{"formula": "TlCr5S8", "sg": "#12", "case": "neutral vacancy on the Cr sublattice (site 3 of 3), 28-site supercell, all Δμ = 0 relative to the elemental phases", "xc": "PBEsol", "remark": "not the ground state; doubtful: it relaxed to a cell whose proportions differ from the given one's by over 8%", "energy of formation [eV]": 2.21}
{"formula": "WMoSSe2Te", "sg": "#156", "case": "neutral S-on-W antisite defect (next to 6 Se), 48-site supercell, all Δμ = 0 relative to the elemental phases", "xc": "MACE-MPA-0+D3(BJ) (machine-learned potential)", "energy of formation [eV]": 3.90}
{"formula": "Li2TaNbO6", "sg": "#25", "case": "neutral Nb-on-Ta antisite defect, 40-site supercell, all Δμ = 0 relative to the elemental phases", "xc": "LDA", "remark": "doubtful: it includes the strain energy of another functional's geometry", "energy of formation [eV]": 0.46}
{"formula": "PtZn3", "sg": "#221", "case": "neutral interstitial O atom, Pt-rich case, periodic cell with 32 atoms", "xc": "HSE06", "remark": "doubtful: it includes the strain energy of another functional's geometry", "energy of formation [eV]": -1.16}
{"formula": "SnZnSe2", "sg": "#59", "case": "neutral interstitial H atom, 32-site supercell, all Δμ = 0 relative to the elemental phases", "xc": "vdW-DF-C09", "remark": "doubtful: it includes the strain energy of another functional's geometry", "energy of formation [eV]": 1.28}
{"formula": "ZrTeS4", "case": "neutral vacancy on the Te sublattice in a sheet, 36-site supercell, all Δμ = 0 relative to the elemental phases", "xc": "SevenNet-l3i5 (machine-learned potential)", "energy of formation [eV]": 2.58}
{"formula": "YAgZrS4", "sg": "#74", "case": "neutral vacancy on the Y sublattice, 28-site supercell, all Δμ = 0 relative to the elemental phases", "xc": "HSE06", "remark": "doubtful: it includes the strain energy of another functional's geometry", "energy of formation [eV]": 10.47}
{"formula": "Ir3Ni5", "sg": "Cmmm", "case": "neutral Ni vacancy (site 2 of 3), 32-atom cell, Ni-rich", "xc": "r²SCAN+rVV10", "energy of formation [eV]": 1.72}
{"formula": "TaNb5C3", "sg": "#146", "case": "neutral vacancy on the Nb sublattice (site 2 of 3), 36-site supercell, all Δμ = 0 relative to the elemental phases", "xc": "PET-MAD-S 1.6 (machine-learned potential)", "energy of formation [eV]": 4.35}
{"formula": "Ru3CuAl4", "sg": "#47", "case": "neutral Al-on-Ru antisite defect (8-fold site), 32-site supercell, all Δμ = 0 relative to the elemental phases", "xc": "optPBE-vdW", "remark": "doubtful: it includes the strain energy of another functional's geometry", "energy of formation [eV]": 1.38}
{"formula": "CdZnSeTe", "sg": "#160", "case": "neutral vacancy on the Se sublattice, 28-site supercell, all Δμ = 0 relative to the elemental phases", "xc": "PET-OMAD-S (machine-learned potential)", "energy of formation [eV]": 2.57}
{"formula": "Ge7SSe5Te", "sg": "#8", "case": "neutral interstitial H atom, 42-site supercell, all Δμ = 0 relative to the elemental phases", "xc": "PBEsol", "energy of formation [eV]": 1.08}